First-principles data

c-BP, (1 1 0) slab, 11.3 Å thick layer | HSE06 | calculated Eg: 1.05 eV; vs measured: bulk BP (zinc blende, F-43m): band gap = 2.0 eV
α-quartz SiO2 (P3221), (0001) slab, 9.1 Å thick layer | PBEsol | calculated Eg: 3.67 eV; vs measured: bulk SiO2 (quartz, P3121): band gap = 9.0 eV (approximate)